Computed values

[GGA-PBE] Ti2LaKO6 (space group I-42m) (remark: doubtful): lowest optical phonon at the zone centre (negative if imaginary) = -109.6 cm⁻¹
[PW91] BaSbBr (space group Fdd2): lowest optical phonon at the zone centre (negative if imaginary) = 29.36 cm⁻¹
[PET-OMat-S (machine-learned potential)] FeMnVTi (space group P4mm): lowest optical phonon at the zone centre (negative if imaginary) = 155.0 cm⁻¹
[LDA] In2TeSe (space group R3m): lowest optical phonon at the zone centre (negative if imaginary) = 36.23 cm⁻¹
[PET-MAD-S 1.6+D3(BJ) (machine-learned potential)] Cu2WS2Se2 (space group Fmm2): lowest optical phonon at the zone centre (negative if imaginary) = 76.38 cm⁻¹
[LDA] InCdScO4 (space group R3m): lowest optical phonon at the zone centre (negative if imaginary) = 56.93 cm⁻¹
[PET-OMat-S (machine-learned potential)] CuCo (space group P63/mmc): lowest optical phonon at the zone centre (negative if imaginary) = 85.66 cm⁻¹
[GGA-PBEsol] GaInNAs (space group P3m1): lowest optical phonon at the zone centre (negative if imaginary) = 67.25 cm⁻¹
[GGA-PBEsol] NbMnC2 (space group P63/mmc): lowest optical phonon at the zone centre (negative if imaginary) = 134.3 cm⁻¹
[PET-MAD-S 1.6 (machine-learned potential)] WMoN2 (space group P3m1): lowest optical phonon at the zone centre (negative if imaginary) = 82.30 cm⁻¹
[PET-OMAD-S (machine-learned potential)] Ti2HfN3 (space group I4/mmm): lowest optical phonon at the zone centre (negative if imaginary) = 154.4 cm⁻¹
[GGA-PBEsol] SnGeSeTe (space group R3m): lowest optical phonon at the zone centre (negative if imaginary) = 68.55 cm⁻¹
[SevenNet-l3i5 (machine-learned potential)] CoRuGeSi (space group P21): lowest optical phonon at the zone centre (negative if imaginary) = 102.9 cm⁻¹
[EAM (force field)] NiPd (space group C2/m): lowest optical phonon at the zone centre (negative if imaginary) = 85.80 cm⁻¹
[GGA-PBE] NbTaP2 (space group P-6m2): lowest optical phonon at the zone centre (negative if imaginary) = 183.0 cm⁻¹
[SevenNet-0 (machine-learned potential)] RbCsO2 (space group Imm2): lowest optical phonon at the zone centre (negative if imaginary) = 75.68 cm⁻¹
[PET-OMat-S+D3(BJ) (machine-learned potential)] VHfO4 (space group P21): lowest optical phonon at the zone centre (negative if imaginary) = 137.0 cm⁻¹
[GGA-PBE] SnGeSiN4 (space group P21/m): lowest optical phonon at the zone centre (negative if imaginary) = 87.98 cm⁻¹
[GGA-PBE] Si3GeSn2 (space group Imm2): lowest optical phonon at the zone centre (negative if imaginary) = 58.46 cm⁻¹
[MACE-MPA-0 (machine-learned potential)] TaSiC2 (space group P63mc): lowest optical phonon at the zone centre (negative if imaginary) = 52.46 cm⁻¹
[GGA-PBEsol] TaNbN (space group P3m1): lowest optical phonon at the zone centre (negative if imaginary) = 134.7 cm⁻¹
[PET-MAD-S 1.6 (machine-learned potential)] Al2InP2As (space group P3m1): lowest optical phonon at the zone centre (negative if imaginary) = 60.35 cm⁻¹
[PET-OMat-S+D3(BJ) (machine-learned potential)] Si2AsP (space group Cm): lowest optical phonon at the zone centre (negative if imaginary) = 79.50 cm⁻¹
[MACE-MPA-0 (machine-learned potential)] Ti2NBr (space group P-6m2): lowest optical phonon at the zone centre (negative if imaginary) = 22.51 cm⁻¹
[MACE-MPA-0 (machine-learned potential)] NiPdSi2 (space group Pmn21): lowest optical phonon at the zone centre (negative if imaginary) = 99.15 cm⁻¹
[GGA-PBE] NiIrSi2 (space group Pmc21): lowest optical phonon at the zone centre (negative if imaginary) = 115.4 cm⁻¹
[PET-OMAD-S (machine-learned potential)] Zn2Ag2LaNa (space group Cm): lowest optical phonon at the zone centre (negative if imaginary) = 65.35 cm⁻¹
[PET-MAD-S 1.6 (machine-learned potential)] TiHf2NbC4 (space group C2/m): lowest optical phonon at the zone centre (negative if imaginary) = 135.6 cm⁻¹
[MACE-MPA-0 (machine-learned potential)] NiIrGeSi (space group Pmm2): lowest optical phonon at the zone centre (negative if imaginary) = 82.45 cm⁻¹
[PET-MAD-S 1.6 (machine-learned potential)] SrLaBi (space group I4/mmm): lowest optical phonon at the zone centre (negative if imaginary) = 35.08 cm⁻¹
[GGA-PBE] Li5Bi (space group R32): lowest optical phonon at the zone centre (negative if imaginary) = 101.2 cm⁻¹
[GGA-PBE] Ga2In3P3As2 (space group Cm): lowest optical phonon at the zone centre (negative if imaginary) = 48.66 cm⁻¹